Mg$_{5}$CdS$_{2}$Se$_{4}$ (P1, triclinic) by TASK => electron effective mass 0.31 m_e
LiHfIrGe (F-43m) by DFT-LDA => electron effective mass 0.42 m_e
KGeP (P6$_{3}$mc, hexagonal) by DFT (PBEsol) => electron effective mass 0.29 m_e
CdZn$_{7}$S$_{4}$Se$_{4}$ (P3m1, trigonal) by DFT (r2SCAN) => electron effective mass 0.16 m_e
In$_{4}$GaAl$_{3}$As$_{8}$ (P$\bar{4}$m2, tetragonal) by DFT (PBEsol) => electron effective mass 0.04 m_e
MgCd2PClI2 (Pm) by DFT (PBEsol) => electron effective mass 0.23 m_e
Mg$_{2}$Zn$_{4}$S$_{3}$Se$_{3}$ (P2/m, monoclinic) by DFT (r2SCAN) (remark: doubtful: the gap is so narrow that the bands may be inverted) => electron effective mass 0.24 m_e
LiCaBO3 (P-1) by optPBE-vdW => electron effective mass 0.59 m_e
Cs4AuBr3 (Cmmm) by BEEF-vdW => electron effective mass 0.65 m_e
Ba2ZrSnN4 (I-4) by DFT (r2SCAN) => electron effective mass 0.46 m_e
Mg$_{3}$Zn$_{4}$S$_{5}$Se$_{2}$ (R3m, rhombohedral) by PBEsol+D3 => electron effective mass 0.19 m_e
Zn5S2Se2Te (R3m) by AK13 => electron effective mass 0.26 m_e
ZrOsIrAl (F-43m) by DFT (r2SCAN) (remark: doubtful) => electron effective mass 0.41 m_e
Au$_{2}$SnS$_{2}$Se (Cmc2$_{1}$, orthorhombic) by DFT (r2SCAN) => electron effective mass 0.44 m_e
CuAgZnSiS$_{4}$ (I$\bar{4}$, tetragonal) by rSCAN => electron effective mass 0.23 m_e
MgAl$_{2}$Se$_{4}$ (P$\bar{4}$2m, tetragonal) by r2SCAN+D4 => electron effective mass 0.24 m_e